Formula & Space group & Case & Method & Remark & Smallest-magnitude principal value of the ¹⁴N hyperfine tensor [MHz] & ¹⁴N HFC principal value Aii (second largest in magnitude) [MHz] & Largest-magnitude principal value of the ¹⁴N hyperfine tensor [MHz] & Core contribution to A_iso(¹⁴N) [MHz] \\
\hline
AlN & - & yttrium-hafnium pair (YAl–HfAl), charge 0, spin 1/2, about C1 symmetry, nucleus: N with 2 Al at 1.82 to 1.84 Å, 1 Hf at 2.02 Å and 1 Y at 2.19 Å, 2.02 Å from the atom with the most spin & hybrid DFT (HSE06) & - & -0.44 & -0.59 & 5.15 & -1.00 \\
h-BN & - & silicon-beryllium pair (SiB–BeB), at the measured lattice, charge +1, spin 1/2, about C1 symmetry, nucleus: N with 2 B at 1.45 to 1.46 Å and 1 Be at 1.58 Å, with the most spin & hybrid DFT (HSE06) & - & -9.71 & -9.77 & 72.5 & -26.8 \\
GaN & - & fluorine-fluorine pair (FN–FN), charge +1, spin 1/2, about C1 symmetry, nucleus: N with 4 Ga at 1.94 to 1.95 Å, 1.95 Å from the atom with the most spin & hybrid DFT (HSE06) & this charge is never the stable one & 25.3 & 25.4 & 35.2 & -2.86 \\
β-N₄Si₃ & #176 & selenium replacing nitrogen (SeN), charge -2, spin 1/2, on the N site with 3 Si at a mean 1.74 Å, about C1 symmetry, nucleus: N with 3 Si at 1.71 to 1.79 Å, 1.79 Å from the atom with the most spin & hybrid DFT (HSE06) & this charge is never the stable one & 38.7 & 39.3 & 47.9 & -1.92 \\
Si & - & nitrogen-bismuth pair (Nᵢ–Bi_Si), charge +1, spin 1/2, about Cs symmetry, nucleus: N with 3 Si at 1.73 to 1.76 Å, part of the defect, 1.73 Å from the atom with the most spin & hybrid DFT (HSE06) & sensitive to the k-mesh; rough, as it's sensitive to the k-mesh & 8.00 & 8.17 & 12.5 & -0.98 \\
HfO₄Zr & #7 & nitrogen-aluminum pair (NO–AlZr), polar orthorhombic phase, Hf and Zr in alternate (001) planes, charge +1, spin 1/2, on the O site with 1 Hf and 2 Zr at a mean 2.11 Å, about C1 symmetry, nucleus: N with 1 O at 1.41 Å, 1 Al at 1.93 Å and 1 Hf at 2.34 Å, part of the defect and with the most spin & hybrid DFT (HSE06) & - & -7.91 & -9.91 & 118 & -42.3 \\